{"compound": "rhombohedral Ca₇AgGe₇(PF₆)F₄₂", "space_group": "R3", "method": "r²SCAN", "net spin moment [μ_B/atom]": 0.0}
{"compound": "monoclinic Os₂As₂TeSe(100)", "space_group": "P2₁", "method": "r2SCAN+rVV10", "ionization potential [eV]": 5.1}